First-principles data

We ran DFT-PBE on a sheet of InS (+6% biaxial strain in its plane) and found that its conduction band minimum below the vacuum level is 5.32 eV.

When a two-dimensional crystal of arsenic (As) is calculated with MS2, the conduction band minimum below the vacuum level is 3.78 eV.